6-atom Cu cluster adsorbed on Si(111) whose top Si atoms each carry one CH3, best structure from the search, no reaction with the substrate by HSE06+D3(BJ)//r2SCAN+rVV10 (remark: the same calculation in r2SCAN+rVV10 missed its lab check) => binding energy per atom relative to free atoms (positive = bound) 1.82 eV, energy cost of dividing into two surface-bound clusters with 4 and 2 atoms 2.09 eV
Mn_4 cluster on 1L-MoS2, best structure from the search, no reaction with the substrate by r2SCAN+rVV10 in VASP (remark: this method missed its lab check; rests on an intact structure that is metastable against reacting with the surface; its magnetic state differs between methods) => binding energy per atom relative to free atoms (positive = bound) 1.78 eV